DFT results

When the gas-phase dissociative electron attachment e⁻ + MnCp(CO)(CNMe) → MnCp(CO)⁻ + CNMe (CNMe: methyl isocyanide) is calculated with r2SCAN-D4//ωB97X-D3(BJ) (remark: not checked against measurements; a ground state's spin is unsure), the thermochemical threshold energy at 0 K is 0.80 eV.

We ran HSE on a nearest-neighbor Si_N–Al_Si pair in β-trisilicon tetranitride in P6₃/m, hexagonal (in its lowest form at each charge) (remark: the pair may not be bound; not checked against measurements) and found that its lowest principal value of the elastic dipole (positive if it expands the crystal) (charge -2, Fermi level at the valence band top) is 10.9 eV, its middle principal value of the elastic dipole (positive if it expands the crystal) (charge -2, Fermi level at the valence band top) is 27.2 eV and its highest principal value of the elastic dipole (positive if it expands the crystal) (charge -2, Fermi level at the valence band top) is 34.6 eV.